| crystal | symmetry | case | method | remark | result |
|---|---|---|---|---|---|
| Si-doped antipolar orthorhombic Pbca ZrO₂ with 6.25% of the cation sites occupied by Si | - | clamped to the polar phase's (001) plane at +1% biaxial strain, in its own lowest orientation, one quasi-random Zr30Si2O64 cell | GGA-PBEsol | not checked against measurements | energy relative to the monoclinic film 81.9 meV per formula unit |
| adatom of O on free-standing monolayer ZrNCl (β) | - | - | HSE | the same atoms are lower as another defect; such sites, shapes and spins missed their lab check | height of the O atom above the sheet's outer atomic plane (charge -1) 0.35 Å; Bader charge of the O atom (charge -1) -0.77 e; net spin moment (charge -2) 0.0 μB; distance from the O atom to its nearest neighbour, Zr (charge -2) 1.75 Å; height of the O atom above the sheet's outer atomic plane (charge -2) 0.59 Å; Bader charge of the O atom (charge -2) -1.05 e |
| a free-standing (001) film of 2 cation layers cut from monoclinic (P21/c) HfO2 | - | with 2 × (O replaced by 2 F) on each face per 26 Å² cell | one-shot HSE06 on r2SCAN+rVV10 orbitals and geometries | this method missed its lab check; the k-mesh can miss a band edge | ionisation energy (from the bulk band edge, mean of both faces) 10.39 eV |
| W (110), bare | - | reaction HfCp(NMe2)3 → Hf(C5H5)(NMe2)2* + NMe2* (HfCp(NMe2)3 = (cyclopentadienyl)tris(dimethylamido)hafnium) at a full inhibitor layer of HCOOH (bound by HCOOH → CHO2* + ½ H2; 7.4 per nm²), less one molecule per cell,, 1.48 nm² cell | rev-vdW-DF2//r2SCAN+rVV10 | not checked against measurements; from a constrained structure, not a true saddle; the inhibitors move aside, over an unknown barrier | transition-state energy (relative to the separated reactants) 2.96 eV; activation barrier (from the adsorbed state) 3.82 eV; shift of the transition-state energy by the inhibitor (inhibited less uninhibited surface, each at its best site) 5.34 eV |
| the intrinsic stacking fault on (111) in a random fcc Ir0.75Rh0.25 alloy | - | without segregation | r²SCAN | rough | expansion normal to the fault 0.00 Å |
| AlH(CH₃)(ads) → AlH(ads) + CH₃(ads) on Al₃Ta(110) with Al termination | - | - | rev-vdW-DF2 | - | Al-C distance in the transition state (breaking bond) 2.61 Å; magnitude of the transition state's imaginary frequency (rigid slab) 73 cm-1; net Bader charge on the adsorbate in the transition state -0.87 e; zero-point correction to the forward barrier -0.04 eV |
| am-InGaZnO₄ | - | O atom (bonded to 1 In and 2 Zn; 2.33 Å from the defect) at an O vacancy holding one H (charge -1; as H on metal; the missing O was bonded to 1 In, 1 Ga and 1 Zn; nearest metals Ga at 1.8 Å, Zn at 2.1 Å, In at 2.6 Å, Zn at 2.7 Å and Zn at 3.3 Å) | HSE06 on r2SCAN geometries | such values missed their lab check; a learned potential made the glass; it may ionize in a larger cell; metals trap two of the electrons, and in HSE06 such forms are almost never as stable as charge +1; includes a lasting rearrangement of the glass | quadrupole coupling C_Q of ¹⁷O 1.97 MHz |
| gaseous Si(O)H(OH)⁻ | - | doublet, anion of: hydrido(hydroxo)oxosilicon | ωB97X-D3(BJ) | - | Hirshfeld charge on the Si atom 0.03 e; Hirshfeld charge on the lone O on the central Si -0.63 e; Hirshfeld charge on the lone H on the central Si -0.14 e; Hirshfeld charge on the hydroxo ligand -0.26 e; Hirshfeld spin population on the Si atom 0.68; Hirshfeld spin population on the lone O on the central Si 0.14 |
| Si(111) surface with each topmost Si atom bonded to one H atom | - | etch step (*Si)SiH3 + HF(g) + H2O(g) → *SiH + H2O(g) + SiH3F(g) (HF breaking the last Si-Si back bond, with H2O as the proton's relay), 1.15 nm² cell | RPBE//r2SCAN+rVV10 | not checked against measurements | co-adsorption energy of both molecules before reaction (negative if bound) -0.25 eV; reaction energy (from the separated reactants to the separated products) -1.04 eV; reaction energy (from the separated reactants to the adsorbed products, before desorption) -0.90 eV; desorption energy of both gaseous products -0.13 eV |
| the aqueous cleavage of the Si-Si bond of SiH2(OH)-SiH3 (a cluster model of silicon) by HF | - | 3 further explicit waters, etchant at 1 mol/L, associative path | LC-ωPBE-D3(BJ)/SMD//B3LYP-D4 | this method missed its lab check; the change with temperature is unreliable | log10 of the Eyring rate per bond in s⁻¹ (80 °C, 1 mol/L of etchant) -3.2 |
| zinc-blende AlP | F-43m | H on P's site, charge +2, H relaxed off the site, no free-carrier scattering | r2SCAN + T-matrix and Boltzmann transport | this method missed its lab check on dopants that give free carriers; the defect's scattering is probably a little low | threshold defect concentration (lowering the lattice thermal conductivity at 300 K by 10%) 4.4e+18 cm⁻³; threshold defect concentration (lowering the lattice thermal conductivity at 300 K by 50%) 5.4e+19 cm⁻³ |
| Ti(NH)I₂* dissociation into TiI₂* and NH* on the N/Ti-terminated TiN(100) surface | - | - | optB88-vdW//rev-vdW-DF2 | the same calculation in rev-vdW-DF2 missed its lab check; the saddle has no imaginary mode on a rigid slab | activation barrier from the adsorbed reactant 2.51 eV |